Simulation summary

Compound; Space group; System; Method; Remark; Result
CaZrC4; P-1, No. 2; (001) biaxial strain, ε = +2.4%; LDA; doubtful: it includes the strain energy of another functional's geometry; strain energy 10.70 meV/atom
HfZrN; Pm, No. 6; (001) biaxial strain, ε = +1.5%; r²SCAN; -; "maximum first-shell Hf–neighbour separation r_max 2.263 Å; out-of-plane strain ε_⊥ for the (001) orientation -2.767 %"
AlB2-type CaGa2; -; -; PET-OMAD-S (machine-learned potential); doubtful: it relaxed to a cell whose proportions differ from the given one's by over 8%; V/N 21.4 Å³/atom
Sn2GeSiSe8; Pmmm, No. 47; -; r²SCAN; -; V/N 25.4 Å³/atom